DFT results

Q: What does PW91 give for GeSi2 (space group P3m1)?
A: The wavenumber of the lowest-lying optical phonon at the Brillouin zone centre (negative if imaginary) is 72.54 cm-1.